DFT results

| Formula | Symmetry | System | Theory | Remark | Result | measured |
|---|---|---|---|---|---|---|
| monoclinic TaSn<sub>2</sub>Se<sub>6</sub> | C2/m, no. 12 | - | r²SCAN | - | DOS within ~0.2 eV of E<sub>F</sub> 0.194 states/eV per atom | - |
| L12 Ni3Fe | Pm-3m | - | r²SCAN | - | Debye temperature (elastic) 523.0 K | Ni3Fe (phase not stated): Debye temperature = 400 K (calorimetric, approximate value, specific heat) |
| Sn9Si2C | P3m1 | -0.8% uniaxial strain along [1-100] | optB86b-vdW | - | DOS within ~0.4 eV of E<sub>F</sub> 0.222 states/eV per atom | - |
| MnCoAl2 | P4/mmm | on the lattice of MnCoZn2 | HSE06 | - | computed band-gap energy 0.00 eV | - |
| Ba3CaS4 | I4/mmm | - | SevenNet-l3i5 (machine-learned potential) | - | relative energy vs. P4/mmm ordering -7.410 meV/atom | - |
| tetragonal CdSn<sub>2</sub>S<sub>3</sub> | I4/mmm, no. 139 | - | r²SCAN | - | enthalpy of formation -0.49 eV atom⁻¹ | - |
| tetragonal ZrVCu<sub>2</sub>Pb<sub>4</sub> | P4mm, no. 99 | - | r²SCAN | - | enthalpy of formation 0.12 eV atom⁻¹ | - |
| orthorhombic Ba<sub>4</sub>MnCuSi<sub>6</sub> | Fmm2, no. 42 | - | LDA | not the ground state; doubtful: it includes the strain energy of another functional's geometry | enthalpy of formation -0.34 eV atom⁻¹ | - |
| monoclinic H<sub>2</sub>HgF<sub>4</sub> | C2/m, no. 12 | - | r²SCAN+D3(BJ) | without LO-TO splitting | highest Γ-point phonon frequency 2332 cm-1 | - |
| orthorhombic In<sub>2</sub>Ga<sub>2</sub>BAs<sub>5</sub> | Imm2, no. 44 | ordered Imm2 structure with 60% unlike-atom pairs | PBEsol+D3 | doubtful: it includes the strain energy of another functional's geometry | relative energy vs. I-4m2 ordering -1.183 meV/atom | - |
| tetragonal Fe<sub>5</sub>Co<sub>2</sub>Ni | P4<sub>2</sub>/mmc, no. 131 | - | SevenNet-0 (machine-learned potential) | - | enthalpy of formation -0.06 eV atom⁻¹ | - |
| NaCl-type plutonium monoantimonide | - | +2.25% biaxial strain parallel to (001) | LDA | - | DOS within ~0.2 eV of E<sub>F</sub> 4.869 states/eV per atom; average v<sub>F</sub> 0.588 10⁵ m/s; spin polarization ratio near the Fermi energy 97.44 %; largest atomic spin magnetic moment 4.814 μ_B; total energy per atom referenced to zero strain 17.13 meV/atom; mean in-plane stress (negative in compression) 3.887 GPa | unstrained PuSb (NaCl type, Fm-3m): ordered moment = 0.75 μB (for Pu, ferromagnetic phase) |
| trigonal ordered In<sub>0.375</sub>Ga<sub>0.625</sub>Se<sub>0.625</sub>S<sub>0.375</sub> | P3m1, no. 156 | +1.5% biaxial strain parallel to (0001) | HSE06+D3(BJ) | - | computed E<sub>g</sub> (direct) 1.344 eV | - |
| tetragonal Ag<sub>5</sub>SbO<sub>4</sub>Te | P4/nmm, no. 129 | - | SevenNet-l3i5 (machine-learned potential) | - | lowest optical-branch frequency at the BZ center (negative for an imaginary mode) 18.79 cm-1 | - |
| triclinic C<sub>14</sub>H<sub>22</sub>CuN<sub>4</sub> | P-1, no. 2 | at 0.5 gigapascals | SOGGA11 | - | largest atomic spin magnetic moment 0.564 μ_B | - |
| cubic TiMnCoSn | F-43m, no. 216 | - | BEEF-vdW | - | elastic stiffness constant C<sub>44</sub> 102.4 GPa; VRH Poisson's ratio 0.261; longitudinal sound velocity v<sub>l</sub> (polycrystalline) 6.082 km/s; v<sub>t</sub> (polycrystal) 3.457 km/s; Debye temperature (elastic) 474.1 K | - |